First-principles data

| Compound | Case | Functional | Remark | ¹⁷O C_Q [MHz] | EFG asymmetry parameter η |
|---|---|---|---|---|---|
| amorphous-phase InGaZnO<sub>4</sub> | O atom (bonded to 1 In and 2 Ga; 2.76 Å from the defect) at interstitial H (charge +1; as a hydroxyl; nearest metals Ga at 2.4 Å, Ga at 2.5 Å, In at 2.5 Å, In at 2.6 Å and Zn at 3.3 Å) | DFT (r2SCAN) | such values missed their lab check; a learned potential made the glass | 3.98 | 0.26 |